Mg$_{2}$Sn$_{3}$ZnO$_{6}$ (space group Pm), neutral Va$_{Mg}$ (site 2 of 2), vs. pure elements, 24 atoms/cell
functional: r2SCAN+rVV10
remark: doubtful: it includes the strain energy of another functional's geometry
formation energy: 5.83 eV

Ba$_{2}$La$_{4}$As$_{3}$N$_{2}$ (space group I4/mmm), neutral Va$_{N}$, vs. pure elements, 33 atoms/cell
functional: r²SCAN
formation energy: 3.23 eV

GdAgCu$_{4}$ (space group F$\bar{4}$3m), neutral Va$_{Cu}$, vs. pure elements, 24 atoms/cell
functional: PET-OMat-S (machine-learned potential)
formation energy: 0.83 eV

Hf$_{2}$TaMoSi$_{2}$ (space group Pmn2$_{1}$), neutral Va$_{Hf}$ (9-fold site), vs. pure elements, 24 atoms/cell
functional: r²SCAN
formation energy: 5.10 eV